First-principles data

Q: What does DFT-r2SCAN give for Cu2MnSiS4 [No. 121]?
A: The magnetic moment is 0.62 μB per atom.

Task: estimate the r2SCAN+D3(BJ) result for a (11-20) slab of corundum-type V2O3 [No. 167] (slab thickness = 4.8 Å).
Answer: magnetic moment 0.80 μB per atom

Task: estimate the DFT-HSE06 result for a (010) slab of SrCuMnSe3 [No. 11] (slab thickness = 7.8 Å).
Answer: magnetic moment 0.67 μB per atom

Task: estimate the DFT-HSE06 result for a slab model of the (10-10) surface of Co3AuSn2 (thickness: approx. 11 Å, indexing: ordered cell, substitution: In for outermost Sn).
Answer: magnetic moment 0.88 μB per atom

Q: What does PBEsol+U give for SrFe2O6 [No. 162]?
A: The magnetic moment is 0.67 μB per atom.

Q: What does HISS give for Fe2HfF8 [No. 121]?
A: The magnetic moment is 0.73 μB per atom.

Q: What does DFT-r2SCAN give for a (11-20) slab of BaFeO6I [No. 149] (slab thickness = 5.2 Å) (remark: not the ground state)?
A: The magnetic moment is 0.33 μB per atom.

Q: What does PBEsol+SOC give for Nb2VIr5 [Amm2]?
A: The magnetic moment is 0.09 μB per atom.

Q: What does DFT (LDA) give for a (101) slab of K2RuCl4Br2 [No. 139] (slab thickness = 11.4 Å)?
A: The magnetic moment is 0.22 μB per atom.

Q: What does DFT-PBEsol give for a (110) slab of TaFe [No. 221] (slab thickness = 6.4 Å)?
A: The magnetic moment is 0.05 μB per atom.

Task: estimate the DFT-HSE06 result for the (11-20) surface of BaRuPtO6 [P312] (7.9 Å film).
Answer: magnetic moment 0.22 μB per atom

Q: What does TASK give for PbFCl-type NdSF?
A: The magnetic moment is 1.00 μB per atom.